{"compound": "wurtzite-derived beryllium silicon nitride", "method": "B3LYP", "bulk modulus B [GPa]": 230}
{"compound": "γ-dinickel orthosilicate", "method": "AM05", "bulk modulus B [GPa]": 216, "lab value": "bulk modulus = 233 GPa (ringwoodite (spinel), anhydrous, from compression, K' fixed at 4.8)"}